First-principles data

DFT-PBEsol gives an interstitial Ag atom in anatase (titanium dioxide) (minimum-energy geometry along the jump path) (remark: not checked against measurements) a V_rel (q = +2, E_F = VBM) of 10.9 Å^3 and a V_rel (q = +2, E_F = CBM) of 8.5 Å^3.
ωB97X-D3(BJ) predicts that NiCl2 + SiH2Cl2 → Ni(SiHCl2)Cl + HCl (silylation, gas phase) (remark: an atom bridges the metal and another atom in the product) has a length of the new nickel–silicon bond in the first reaction product of 2.07 Å, a Ni–Si Mayer bond order in the first product (new bond) of 1.06 and a first product's Hirshfeld charge on nickel of 0.04 e.